Calculated properties

| compound | symmetry | case | theory | remark | substitution energy [eV] |
|---|---|---|---|---|---|
| U-Ir-Ga compound UIrGa5 | P4/mmm, #123 | Al atom occupying a Ga lattice site (12-fold site), sublattice concentration 1/20 | MACE-MPA-0 (machine-learned potential) | - | 0.10 |
| Rh-Zn-Sn compound Rh2ZnSn4 | R-3m, #166 | Cu atom occupying a Zn lattice site, sublattice concentration 1/4 | PET-OMat-S (machine-learned potential) | - | 0.37 |
| Rb2TlInI4 (rubidium thallium indium iodide) | P2/m, #10 | Br atom occupying an I lattice site (next to 2 In, 3 Rb and 1 Tl), sublattice concentration 1/16 | PET-OMat-S (machine-learned potential) | - | -0.43 |
| Au-Cu compound AuCu3 | P63/mmc, #194 | Ni atom occupying a Cu lattice site, sublattice concentration 1/18 | r²SCAN+rVV10 | doubtful: it includes the strain energy of another functional's geometry | 0.17 |
| Ti-V-Mo compound TiVMo6 | P4/mmm, #123 | Sn atom occupying a vanadium lattice site, sublattice concentration 1/4 | r²SCAN+D3(BJ)-ATM | - | 1.31 |
| TlSn2Br5 (thallium tin bromide) | Fmmm, #69 | Ge atom occupying a Sn lattice site, sublattice concentration 1/8 | PBEsol | - | 0.72 |
| Sc-Ti-Co compound ScTiCo2 | P4/mmm, #123 | Nb atom occupying a Sc lattice site, sublattice concentration 1/8 | PBEsol | - | 0.86 |
| Sr-Ni-Ga compound Sr2Ni9Ga | Cmmm, #65 | Al atom occupying a Ga lattice site, sublattice concentration 1/4 | PET-OMat-S (machine-learned potential) | - | -0.14 |
| galena (lead sulfide) | - | Ag atom occupying a Pb lattice site, sublattice concentration 1/16 | HSE06 | doubtful: it includes the strain energy of another functional's geometry | 1.79 |
| W2VSnS8 (tungsten vanadium tin sulfide) | Cm, #8 | Ta atom occupying a W lattice site (site 1 of 2), sublattice concentration 1/4 | HSE06 | doubtful: it includes the strain energy of another functional's geometry | -2.10 |
| copper metasilicate | Pmma, #51 | Li atom occupying a Cu lattice site, sublattice concentration 1/8 | rVV10 | not the ground state | -2.43 |
| hexagonal yttrium disilicide | - | Ca atom occupying an Y lattice site, sublattice concentration 1/8 | r2SCAN | - | 0.74 |
| Tl2Cu2ZrS4 | P-1 | Se substituting for S (3-fold site), 1 in 12 | MACE-MPA-0 (machine-learned potential) | - | 0.20 |
| SrIn2SnO6 (strontium indium tin oxide) | R3, #146 | Sb atom occupying a Sn lattice site, sublattice concentration 1/4 | PBEsol | - | 1.07 |
| Sc6Al2O (scandium aluminum oxide) | Fm-3m, #225 | C atom occupying an O lattice site, sublattice concentration 1/4 | PBEsol | - | 4.46 |
| monoclinic tungsten diphosphide | - | Bi atom occupying a W lattice site, sublattice concentration 1/12 | WC | doubtful: it includes the strain energy of another functional's geometry | 5.44 |
| Sr3Rh2Zn | R-3c | La substituting for Sr, 1 in 12 | PET-OMat-S (machine-learned potential) | - | -0.76 |
| Ca-La-Pd compound Ca3La3Pd4 | C2, #5 | Pt atom occupying a Pd lattice site (site 1 of 3), sublattice concentration 1/12 | r2SCAN | - | -0.84 |
| Fe-Pd-Bi compound Fe2Pd9Bi | P4/mmm, #123 | Cu atom occupying a Pd lattice site (site 2 of 4), sublattice concentration 1/18 | SevenNet-l3i5 (machine-learned potential) | - | 0.14 |
| IrBi3O7 (iridium bismuth oxide) | Cmcm, #63 | Se atom occupying a Bi lattice site (4-fold site), sublattice concentration 1/12 | PBEsol | doubtful: the cell's symmetry or starting geometry may have kept it from a lower structure | 2.70 |
| TeSe3O | P1, #1 | I atom occupying a Se lattice site (site 4 of 6), sublattice concentration 1/18 | TM | doubtful: it includes the strain energy of another functional's geometry | 0.27 |
| La5Y3Sb8 (lanthanum yttrium antimonide) | R-3m, #166 | Hf atom occupying an Y lattice site, sublattice concentration 1/6 | optB88-vdW | doubtful: it includes the strain energy of another functional's geometry | 1.60 |
| Y4CuSeS2 | P2/m | P substituting for Se, 1 in 4 | PET-OMat-S (machine-learned potential) | - | 0.25 |
| Sc5Si3 (scandium silicide) | P63/mcm, #193 | Ca atom occupying a Sc lattice site (8-fold site), sublattice concentration 1/30 | SevenNet-l3i5 (machine-learned potential) | - | 1.41 |